According to r2SCAN, rhombohedral Sr₂Be₂SnO₆ (space group #166) has a volume per atom of 12.2 Å^3/atom.

At the r2SCAN+rVV10 shifted to the HSE06 gap level, triclinic C₁₆H₁₇CuNO₄S (space group #2) shows a long-wavelength limit of the optical refractive index n∞ of 1.72, an ε∞ of 2.95, a refractive index at 589 nm of 1.75, a double refraction at long wavelengths of 0.169, an optical anisotropy Δn (589 nm) of 0.182 and an Abbe value of 28.

At the r2SCAN level, orthorhombic Cu₂Se₃ (space group #43) shows an average QTAIM charge of Cu of 0.52 e and an average QTAIM charge of Se of -0.35 e.

According to r2SCAN, tetragonal Ce₄ThN₅ (space group #87) has a Js of 0.22 T and a spin polarisation at the Fermi level of 59 %.

At the r2SCAN level, Ni2Au (space group Fd-3m) shows a total magnetic moment per atom of 0.35 μ_B/atom.

According to r2SCAN, orthorhombic Gd₃Ni₂Hg₂ (space group #65) has a density of states at the Fermi level of 0.62 per eV per atom.

At the r2SCAN level, monoclinic Pd₈InAl₂ (space group #12) shows a bare plasma frequency ωpl of 5.36 eV, a √⟨v_F²⟩ of 6.93 ×10⁵ m/s, a ρλ of 12.5 ×10⁻¹⁶ Ω m², an ωp,min of 5.00 eV, a highest plasma frequency ωp in any direction of 5.96 eV and a resistivity × MFP along the best axis of 10.1 ×10⁻¹⁶ Ω m².

At the r2SCAN level, tetragonal MgHf₂Nb (space group #123) shows a 5d-projected electron count per Hf site in the occupied bands of 3.1, a hafnium 5d band centre (filled states only, Fermi level at zero) of -1.36 eV, a 4d-projected electron count per Nb site in the occupied bands of 4.5 and a niobium 4d band centre (filled states only, Fermi level at zero) of -1.35 eV.

At the r2SCAN level, rhombohedral Sc₄Ru₂PtSn (space group #166) shows a volume per atom of 17.9 Å^3/atom.

According to r2SCAN, Ba6Au2N (space group P21/c) has a Js of 0.018 T and a spin polarisation at the Fermi level of 8 %.

According to r2SCAN, tetragonal ordered Hf₀.₂₅Zr₀.₇₅Fe (space group #123) has a heat of formation of -0.05 eV/atom.

According to r2SCAN, tetragonal Ti₃CrCo₂ (space group #123) has a 3d-projected electron count per Ti site in the occupied bands of 2.9, a titanium 3d band centre (filled states only, Fermi level at zero) of -1.99 eV, a 3d-projected electron count per Cr site in the occupied bands of 5.2, a chromium 3d band centre (filled states only, Fermi level at zero) of -1.72 eV, a 3d-projected electron count per Co site in the occupied bands of 7.8 and a cobalt 3d band centre (filled states only, Fermi level at zero) of -2.43 eV.